First-principles data

According to HSE06 hybrid DFT, interstitial H near the interface of amorphous HfO2 on amorphous SiO2 (4.0 Å into the amorphous SiO2 from interface 2, bonded to 1 O at charge +1, bonded to 1 Si at charge -1) (remark: one site in one model; a metastable level; includes a wider rearrangement of the stack; its depth differs with its charge; this method missed its lab check) has a (0/-1) charge transition level above the VBM of amorphous HfO2 of 3.05 eV, a separation between the amorphous HfO2 conduction-band edge and the 0/-1 trap level, EC − Et of 2.51 eV, a (0/-1) charge transition level above the VBM of amorphous SiO2 of 3.56 eV and a separation between the amorphous SiO2 conduction-band edge and the 0/-1 trap level, EC − Et of 3.91 eV. At the HSE06 hybrid DFT level, O vacancy in the vicinity of the a-Al2O3/a-HfO2 interface (3-coordinated site (all Al) in amorphous Al2O3, 4.2 Å away from interface 2) (remark: one site in one model; a nearby site is lower; a lower state of another sort isn't counted; a lower structure may be missing; this method missed its lab check) shows a (+2/0) charge transition level above the VBM of amorphous HfO2 of 3.66 eV, a separation between the amorphous HfO2 conduction-band edge and the +2/0 trap level, EC − Et of 1.89 eV, a (+2/0) charge transition level above the VBM of amorphous Al2O3 of 3.58 eV and a separation between the amorphous Al2O3 conduction-band edge and the +2/0 trap level, EC − Et of 1.86 eV.